Simulation summary

Q: What does GGA-PBEsol give for zinc-blende CoN?
A: The calculated band gap is 0.00 eV.

Q: What does r2SCAN+U+rVV10 give for VSCl (space group C2/m)?
A: The calculated band gap is 0.73 eV.

Q: What does r²SCAN give for Sc₆Bi₅Te (space group No. 12)?
A: The calculated band gap is 0.00 eV.

Q: What does HSE06 give for BaSrMgWO₆ (space group No. 216)?
A: The calculated band gap is 4.41 eV.